Simulation summary

Mg$_{0.6}$Si$_{0.4}$O$_{1.02}$N$_{0.25}$/SiGe insulator-semiconductor interface by dielectric-dependent PBE0 (remark: a learned potential made the glass; this method failed its lab check) => calculated insulator gap 5.773 eV
vertical WTeSe/MoS$_2$ heterostructure of monolayers by r2SCAN+rVV10 with HSE06 band edges => electron barrier from the lower sheet into the upper 0.245 eV
I-42d CdSnAs2(110) on F-43m ZnTe(110) by DFT-HSE06 (remark: not checked against measurements) => valence offset (film less substrate) 0.19 eV, conduction offset (film less substrate) -1.66 eV
R-3m PdCoO2(01-12) on Pmn21 Cu2HgSiSe4(010) by r2SCAN+rVV10 with HSE06 band edges (remark: this method failed a lab check: a barrier's change between two metals on one substrate) => electron barrier 0.24 eV, hole barrier 0.80 eV
P42/mnm MgH2(100) on P63/mmc MoTe2(0001) by r2SCAN+rVV10 with HSE06 band edges => valence offset (film less substrate) -1.83 eV, conduction offset (film less substrate) 1.84 eV
film of Ru$_2$Si on GaAs(110) by r2SCAN with HSE06 band edges (remark: this method failed a lab check: a barrier's change between two contacts on one III–V crystal; this method failed a lab check: a barrier's change between two nitrides or other such compounds on Si or Ge) => electron barrier 0.54 eV, hole barrier 0.68 eV
MoTeS on Mo0.75W0.25S2 by r2SCAN+rVV10 with HSE06 band edges => electron barrier from the lower sheet into the upper -0.623 eV
Fd-3m ZrW2(110) on R-3 ZnSnF6(01-12) by r2SCAN+rVV10 => shortest distance across 2.05 Å, interface dipole -2.28 eV
film of VNi$_2$ on diamond(111) by r2SCAN with HSE06 band edges (remark: this method failed its lab check) => electron barrier 3.96 eV, hole barrier 1.33 eV
tetragonal CdSiAs$_2$(110)/B3 BeTe(110) stack by r2SCAN+rVV10 (remark: not checked against measurements) => valence offset (film less substrate) 0.00 eV, conduction offset (film less substrate) -0.92 eV
L12 Ni$_3$Si(110)/rhombohedral B$_6$As(10-11) by r2SCAN+rVV10 => shortest distance across 1.97 Å, interface dipole -1.25 eV
H-phase Ti$_2$AlN(0001)/tetragonal BaCu$_2$O$_2$(100) contact by r2SCAN+rVV10 with HSE06 band edges (remark: this method failed a lab check: a barrier's change between two metals on one substrate) => electron barrier 0.37 eV, hole barrier 2.21 eV
junction between InAs and In$_{0.625}$Ga$_{0.375}$As$_{0.625}$Sb$_{0.375}$, (001) orientation, at the in-plane lattice constant of Al$_{0.9375}$Ga$_{0.0625}$Sb by HSE06 + SOC => electron barrier from the first layer into the second 0.223 eV, hole barrier from the first layer into the second -0.259 eV, calculated first layer's gap 0.182 eV, calculated second layer's gap 0.145 eV
orthorhombic Pb$_3$O$_4$(100)/monoclinic HfS$_3$(001) by r2SCAN+rVV10 => work of separation 0.31 J/m², shortest distance across 3.06 Å, interface dipole 0.15 eV
C2/m TaSb2(20-1) on Fm-3m BaTe(100) by r2SCAN+rVV10 with HSE06 band edges (remark: this method failed a lab check: a barrier's change between two metals on one substrate) => electron barrier 1.52 eV, hole barrier 0.52 eV
tetragonal MoSi$_2$(001)/body-centered cubic Mo(100) by r2SCAN+rVV10 => work of separation 5.67 J/m², shortest distance across 2.66 Å, contact potential 0.69 eV
Fm-3m PrH2(110) on C2/c Cu6Sn5(110) by r2SCAN+rVV10 => work of separation 1.51 J/m², shortest distance across 1.64 Å, contact potential -2.68 eV
film of CaGe on InGaP$_2$(001) by r2SCAN with HSE06 band edges (remark: this method failed its lab check) => electron barrier 0.35 eV, hole barrier 1.39 eV
monolayer MoTe2 on Pd(111) by r2SCAN+rVV10 => unrelaxed work of separation 1.590 J/m², spacing 2.431 Å, work function of the contact 5.374 eV, change of vacuum level on adding the sheet -0.857 eV
Zn solute in Mo at 500 K by DFT-r2SCAN => free energy of segregation to grain boundaries -0.579 eV, segregation energy at the deepest site -0.955 eV, volume added per dissolved atom -1.741 Å³
film of TaIr$_3$ on GaP(100) by r2SCAN with HSE06 band edges (remark: this method failed its lab check) => electron barrier 0.87 eV, hole barrier 1.37 eV
hexagonal CaAgP(10-10)/trigonal SnS$_2$(0001) stack by r2SCAN+rVV10 with HSE06 band edges => valence offset (film less substrate) 2.25 eV, conduction offset (film less substrate) 0.11 eV
In$_{0.25}$Ga$_{0.75}$N/GaN(0001) heterojunction with an interfacial S_N defect, 2.85×10¹⁴ per cm² by DFT-HSE06 => segregation energy (from the interior of GaN) -0.49 eV, segregation energy (from the interior of In0.25Ga0.75N) -0.12 eV, partition energy (inside In0.25Ga0.75N less inside GaN) -0.37 eV
junction between YAlO$_3$ and LaAlO$_3$, (001) orientation, at the in-plane lattice constant of LaAlO$_3$ by a dielectric-dependent hybrid + SOC (remark: this method failed a lab check: barrier for electrons) => electron barrier from the first layer into the second -1.946 eV
hexagonal CdSe(10-10)/cubic MgSe(100) stack by r2SCAN+rVV10 with HSE06 band edges => valence offset (film less substrate) 0.02 eV, conduction offset (film less substrate) -1.06 eV
monoclinic Al$_2$O$_3$(100)/antiferroelectric PbZrO$_3$(001) stack by r2SCAN+rVV10 with HSE06 band edges => valence offset (film less substrate) -0.82 eV, conduction offset (film less substrate) 2.29 eV
film of NbAu$_2$ on GaAs(100) by DFT-r2SCAN => interface energy 1.13 J/m²
Mo0.5W0.5Se2 on PtSSe by r2SCAN+rVV10 with HSE06 band edges => electron barrier from the lower sheet into the upper 0.189 eV
orthorhombic InGaN$_2$(100) [wurtzite (11-20)]/cubic SiGe(110) by r2SCAN+rVV10 => work of separation 2.19 J/m², shortest distance across 1.72 Å, interface dipole -0.84 eV
Mo2B on CdTe(001) by DFT-r2SCAN => interface energy 1.58 J/m²
crystalline TaVN$_2$ on HfO$_2$, interfacial oxygen 2 nm⁻² by DFT-r2SCAN (remark: a learned potential made the glass) => work function of the parted electrode 4.601 eV, unrelaxed work of separation 3.411 J/m²
ferroelectric orthorhombic HfO$_2$(100)/fcc Ni(100) by r2SCAN+rVV10 (remark: this method missed its lab check) => static permittivity of the film's bulk crystal along the normal 18.5, electronic permittivity of the film's bulk crystal along the normal 4.67